Calculated properties

Task: estimate the r²SCAN on HSE06 geometries result for P at the C position paired with an interstitial H atom in 4H-SiC (4H polytype, charge +1, spin 1/2, on the hexagonal site of C, about Cs symmetry, nucleus: C with 4 Si at 1.85 to 1.89 Å, 3.69 Å from the atom with the most spin) (remark: this charge is never the stable one; in a test radical the isotropic part was over 25% off the all-electron value).
Answer: isotropic ¹³C hyperfine coupling a 30.0 MHz and axial ¹³C hyperfine coupling b (A∥ = a + 2b) 3.34 MHz